compound; space group; method; result
triclinic MnAlSb₂O₆; No. 2; r2SCAN+rVV10; "mass per unit volume 4.88 g/cm^3; E_coh per atom 5.06 eV per atom"
cubic YRh₂Pb; No. 225; GGA-PBE; ΔHf -0.52 eV per atom
FeRe3O12; I213; r2SCAN+U; cell volume per atom 29.4 Å3/atom
rhombohedral Cd₂Ti₄N₃; No. 166; r²SCAN; bulk modulus B 162 GPa